Computed values

| formula | case | method | remark | Zn 2p3/2 BE (vs. E_vac of the adsorbate-free surface, one-point calibration to experiment) [eV] |
|---|---|---|---|---|
| hydroxylated wurtzite ZnO(0001), with 5.6 bridging OH per nm² | surface Zn atom (bonded to 5 O; 1.2 Å below the adsorbate-free surface's top heavy atom; one of 2 alike) beside reacted H2S (split into SH (on Zn) and H (on O)), coverage 0.92 per nm² | PBEsol ΔSCF on r²SCAN+rVV10 geometries | its lab check passed, but had no case like this; the slab has an unscreened polarization field; the slab's own field lowers the top's lines by roughly 0.2 eV against the substrate's; its calibration, in a metal, may not carry over; other products may be lower | 1024.25 |